We ran r²SCAN on Sm2Au10Al13 [I-4m2, No. 119] and found that its formation energy is -0.57 eV per atom.
We ran r²SCAN on ZrTaOs2 [Pm-3m, No. 221] and found that its density is 16.25 g/cm³, its energy above competing phases is 73 meV/atom, its cohesive energy is 7.91 eV/atom and its states at Fermi level is 0.87 per eV per atom.